alumina (Al₂O₃) (#160), (112̄0) surface, 6.0 Å film / LDA (remark: doubtful: it includes the strain energy of another functional's geometry) / surface energy: 1.8 J/m2 [expt.: Al2O3 (phase not stated): mean surface energy 0.905 J/m² (face)]
NiCu5 (Cmmm), (010) surface, 15.9 Å film / EAM (force field) / surface energy: 1.5 J/m2
tungsten phosphide (WP) (#187), (112̄0) surface, 8.0 Å film / PBEsol / surface energy: 2.7 J/m2
(112̄0) TiBeB surface (#187), 9.8 Å film / rSCAN (remark: doubtful: it includes the strain energy of another functional's geometry) / surface energy: 3.4 J/m2
zinc-blende GaP (F-43m), (110) surface, 3.9 Å film / PET-OMat-S (machine-learned potential) / surface energy: 0.6 J/m2 [expt.: surface energy 1.9 J/m² (zinc-blende, (110) face)]
chromium tetraboride (CrB₄) (#71), (110) surface, 9.6 Å film / BLYP (remark: doubtful: it includes the strain energy of another functional's geometry) / surface energy: 1.7 J/m2
In2AlN3 (Cmc21), (100) surface, 10.3 Å film / PBE / surface energy: 1.4 J/m2
(010) ordered Mg₀.₂₅Cd₀.₂₅Zn₀.₅S surface (#8), 3.9 Å film / r²SCAN / surface energy: 0.4 J/m2
(100) α-rubidium tetrafluoroaluminate surface (#127), 5.2 Å film / PET-MAD-S 1.6 (machine-learned potential) / surface energy: 0.5 J/m2
(100) SnSi₂CGe₂ surface (#44), 3.8 Å film / r²SCAN+rVV10 (remark: doubtful: it includes the strain energy of another functional's geometry) / surface energy: 1.1 J/m2
(010) ordered Hf₀.₅Ti₀.₅Ge surface (#38), 3.8 Å film / LDA (remark: doubtful: it includes the strain energy of another functional's geometry) / surface energy: 2.0 J/m2
(110) CsCl-type RuSc surface, 4.5 Å film / SevenNet-l3i5 (machine-learned potential) / surface energy: 1.4 J/m2
ScIn2GaN4 (R-3m), (11-20) surface, 4.8 Å film / PBEsol / surface energy: 2.1 J/m2
(112̄0) ordered Mg₀.₂₅Zn₀.₇₅S₀.₅Te₀.₅ surface (#156), 10.4 Å film / PBE / surface energy: 0.2 J/m2
Ge2Sb2Te5 (Cm), (010) surface, 12.0 Å film / AM05 (remark: doubtful: it includes the strain energy of another functional's geometry) / surface energy: 0.2 J/m2
stishovite (silica), (110) surface, 14.8 Å film / r²SCAN+D4 (remark: doubtful: it includes the strain energy of another functional's geometry) / surface energy: 1.7 J/m2 [expt.: SiO2 (amorphous): mean surface energy 0.259 J/m² (296 K, heat of solution)]
(101̄0) Fe2P-type Pt₂Ge surface (#189), 17.7 Å film / PBE / surface energy: 1.3 J/m2
(001) W₂VSi₆ surface (#71), 19.0 Å film / r²SCAN (remark: doubtful: it includes the strain energy of another functional's geometry) / surface energy: 3.0 J/m2
(110) RhMnP₄ surface (#10), 7.3 Å film / r²SCAN (remark: doubtful) / surface energy: 1.5 J/m2
WMoB4 (R3m), (11-20) surface, 6.0 Å film / PET-MAD-S 1.6 (machine-learned potential) / surface energy: 3.0 J/m2
(001) MnP-type palladium monosilicide surface (#62), 12.2 Å film / PBEsol / surface energy: 1.8 J/m2
(112̄0) Zn₂AsI surface (#156), 6.2 Å film / PBEsol / surface energy: 0.3 J/m2
(010) ordered InP₀.₅As₀.₂₅Sb₀.₂₅ surface (#8), 8.7 Å film / r²SCAN (remark: doubtful: it includes the strain energy of another functional's geometry) / surface energy: 0.6 J/m2
(110) MoW₂Si₆ surface (#69), 3.9 Å film / PBE / surface energy: 2.4 J/m2